Simulation summary

We ran MEAM (force field) on zeta-Nb4C3 and found that its atomic volume is 12.9 Å³ per atom.

We ran GGA-PBEsol on Th2AsPTe2 (P-4m2) and found that its atomic volume is 25.9 Å³ per atom.

When PtPdNi2 (Pmmm) is calculated with MACE-MPA-0 (machine-learned potential), the atomic volume is 13.3 Å³ per atom.

When W2Mo2S2Te5Se (Pm) is calculated with PBE+D3(BJ), the atomic volume is 22.1 Å³ per atom.